Computed values

Ca3MnO4 (No. 12), (0 1 0)-oriented surface, 6.6 Å thick layer | PBE+U | electron affinity 0.84 eV
HfSe (P-6m2), (11-20) surface, 7.0 Å film | PBEsol | electron affinity 3.70 eV
InAl2PAs2 (I-4m2), (100) surface, 10.1 Å film | LDA | electron affinity 4.72 eV
O2PbSn (No. 99), two-dimensional crystal, number of layers: 3 | rev-vdW-DF2 (remark: doubtful) | electron affinity 5.56 eV
CoNbPb (No. 216), (1 1 0)-oriented surface, 10.6 Å thick layer | LDA | electron affinity 4.52 eV
ordered Cd0.5Zn0.5S, (11-20)-cut slab, thickness t ≈ 8 Å (ordered-cell indices) | PBEsol | electron affinity 3.98 eV
Bi2Te3 (No. 166), two-dimensional crystal, 1 layer thick | r2SCAN+D4 | electron affinity 4.21 eV; vs experimental value: Bi2Te3 (R-3m): electron affinity = 5.2 eV
HfSSe (P3m1), sheet, 2 layers | PBE0@PBE (remark: doubtful: the k-mesh, or the interpolation on it, may be too coarse) | electron affinity 4.36 eV
4H-GaSe, two-dimensional crystal, number of layers: 2 | HSE06@PBE | electron affinity 3.49 eV; vs experimental value: GaSe (phase not stated): electron affinity = 3.35 eV
As3GaIn2 (No. 119), (1 0 0)-oriented surface, 4.2 Å thick layer | PBE | electron affinity 3.87 eV
MgNSe3 (No. 148), two-dimensional crystal, 1 layer thick | PBE+D3(BJ) | electron affinity 5.33 eV
Ga5InSeTe5, two-dimensional crystal | r2SCAN (remark: doubtful) | electron affinity 3.89 eV
LaO3Y (No. 12), (0 1 0)-oriented surface, 5.7 Å thick layer | HSE06@PBE | electron affinity 1.19 eV
As2Se3, neutral vacant Se site (site 1 of 2) in a sheet, 30-atom supercell | PBE | electron affinity 3.62 eV
InN4Sc2Y (No. 139), (1 0 0)-oriented surface, 4.6 Å thick layer | r2SCAN | electron affinity 2.08 eV
AlLi4O6Ta (No. 38), (0 1 0)-oriented surface, 5.2 Å thick layer | PBE0@PBE | electron affinity 0.93 eV